formula, case, method, remark, mean internuclear distance r of the bonds taking part in the stretch [Å], "interatomic force constant along the bond axis, from the Cartesian Hessian [eV/Å²]", relative contribution of the named vibration to the band [%]
OH-terminated amorphous SiO2 (4.1 OH nm⁻²), "band of the Si-O stretch of OH bonded to Si (mixed with the motion of the slab's own bonds; the 2nd highest in wavenumber of 3 such; 2 modes per cell) at the reacting site after the step O-H* + HfCl4 → O-HfCl3* + HCl, 1.5 nm² cell", r2SCAN+rVV10, "one small patch, and a learned potential made the glass; the product may have lower forms", 1.610, 29.7, 77